DFT results

Mo$_{2}$PtRh in Cmmm (applied [100]–[010] shear of +4.5%) was studied in SCAN+rVV10, where its calculated energy band gap equals 0.00 eV.
Within PBEsol, Ti2GaC MAX phase in P63/mmc (+3% biaxial strain in the (11-20) plane) is found to have a calculated energy band gap of 0.00 eV.
Within HSE06, MgTe in F$\bar{4}$3m is found to have a calculated energy band gap of 3.27 eV. Experiment gives it a band gap of 3.4 eV (zincblende, direct, low temperature).
Within rev-vdW-DF2, Cl$_{6}$OSTi in P$\bar{1}$ (biaxially strained by -3% in the (001) plane) is found to have a calculated energy band gap of 2.22 eV.
NiReSn in P$\bar{4}$3m was studied in LDA (VWN), where its calculated energy band gap equals 0.00 eV.
Within HSEsol, As$_{3}$Mg$_{2}$Ni$_{10}$P in C2 is found to have a calculated energy band gap of 0.00 eV.
GaO$_{8}$Pb$_{4}$Ta in Cmmm (pressurized to 2 GPa) was studied in HSE06, where its calculated energy band gap equals 2.64 eV.
Cu$_{2}$HgS$_{4}$Si in I$\bar{4}$2m (pressurized to 4 GPa) was studied in HSE06, where its calculated energy band gap equals 1.81 eV.
Within HSE06, HfTa$_{4}$W$_{5}$ in P4/mmm is found to have a calculated energy band gap of 0.00 eV.
InMnSi in Pnma (at the lattice parameters of MnAlSi) was studied in HSEsol, where its calculated energy band gap equals 1.57 eV.
Within r2SCAN+D3(BJ), C18H8N4O2 in C2/m is found to have a calculated energy band gap of 1.71 eV.
Within rev-vdW-DF2, S$_{2}$Se$_{2}$TaTi in C2/m is found to have a calculated energy band gap of 0.00 eV.
BiSbY$_{2}$Zr$_{2}$ in Cmmm was studied in optB88-vdW, where its calculated energy band gap equals 0.00 eV.
As$_{2}$Ba$_{2}$Cd in Ibam (at the lattice parameters of Ba$_{2}$MgAs$_{2}$) was studied in WC, where its calculated energy band gap equals 0.80 eV.
La2STeH2 in P-3m1 (+3% uniaxial strain along [1-100]) was studied in GW (G0W0@r2SCAN), where its calculated energy band gap equals 2.90 eV.
Al$_{2}$InN$_{4}$Sc in Cmmm (pressurized to 6 GPa) was studied in AM05, where its calculated energy band gap equals 2.04 eV.